DFT results

CuZnPtHf in I-4m2 | PET-MAD-S 1.6 (machine-learned potential) | G$_{Hill}$: 35.05 GPa | VRH Young's modulus: 97.98 GPa | elastic stiffness constant C$_{11}$: 177.1 GPa | elastic stiffness constant C$_{12}$: 161.7 GPa | elastic stiffness constant C$_{13}$: 135.2 GPa | elastic stiffness constant C$_{33}$: 222.8 GPa
AlGe$_2$Sb in I-42d | PBEsol | elastic stiffness constant C$_{33}$: 89.69 GPa | elastic stiffness constant C$_{44}$: 41.86 GPa | ν (Hill average): 0.256 | empirically estimated Vickers hardness: 4.993 GPa | longitudinal wave velocity of the polycrystalline aggregate: 4.657 km s⁻¹ | transverse acoustic velocity v$_T$ in polycrystalline form: 2.668 km s⁻¹